GGA-PBEsol gives Ge2SnN4 (No. 9) a density of 6.102 g/cm3, a nearest-neighbor distance averaged over all atoms of 1.869 angstrom, a cell length a of 6.920 angstrom, a cell parameter along the b axis of 10.06 angstrom, a unit-cell edge length c of 6.054 angstrom and a conventional unit cell angle β of 124.3 degrees. PBEsol+D3(BJ) predicts that In6P5As (No. 6) (remark: doubtful: it includes the strain energy of another functional's geometry) has a ΔEf of -0.15 eV per atom.